First-principles data

rev-vdW-DF2 predicts that tetragonal In8Mg (space group I4/mmm, tetragonal) has a net magnetic moment μ of 0.00 μB/atom. r2SCAN+rVV10 predicts that monoclinic Ba2Cu2Se5Th (space group C2/m, monoclinic) has a net magnetic moment μ of 0.00 μB/atom. DFT-r2SCAN gives triclinic Ba2F18Zn7 (space group P-1, triclinic) a net magnetic moment μ of 0.00 μB/atom. DFT-HSE06 gives cubic Ba3O4Sr (space group Pm-3m, cubic) a net magnetic moment μ of 0.00 μB/atom. DFT-r2SCAN predicts that tetragonal InZr (space group P4/mmm, tetragonal) has a net magnetic moment μ of 0.00 μB/atom. r2SCAN+rVV10 predicts that tetragonal Ag2HgS4Si (space group I-42m, tetragonal) has a net magnetic moment μ of 0.00 μB/atom. r2SCAN+U predicts that monoclinic CaCoLa2O6 (space group P21/c, monoclinic) (remark: the magnetic order is undecided) has a net magnetic moment μ of 0.10 μB/atom. r2SCAN+rVV10 predicts that tetragonal Se2Ta5 (space group I4/mmm, tetragonal) has a net magnetic moment μ of 0.00 μB/atom. DFT-r2SCAN gives BaMo2O4(PO4)2 (space group P21/c) a net magnetic moment μ of 0.00 μB/atom. DFT-HSE06 predicts that tetragonal Ag2GeMgO4 (space group I-4, tetragonal) has a net magnetic moment μ of 0.00 μB/atom. DFT-r2SCAN gives hexagonal AlSr2Zn3 (space group P-6m2, hexagonal) a net magnetic moment μ of 0.00 μB/atom. DFT-r2SCAN gives rhombohedral C4NTi5 (space group R-3m, rhombohedral) a net magnetic moment μ of 0.00 μB/atom. DFT-r2SCAN gives rhombohedral Ag4BaGe2 (space group R-3m, rhombohedral) a net magnetic moment μ of 0.00 μB/atom. DFT-r2SCAN predicts that trigonal In5Rh6Ta (space group P-3m1, trigonal) (remark: the magnetic order is undecided) has a net magnetic moment μ of 0.10 μB/atom. DFT-r2SCAN predicts that tetragonal Au2Tm (space group I4/mmm, tetragonal) (remark: 4f moments left out) has a net magnetic moment μ of 0.00 μB/atom. DFT-HSE06 gives triclinic GaS2 (space group P-1, triclinic) a net magnetic moment μ of 0.00 μB/atom.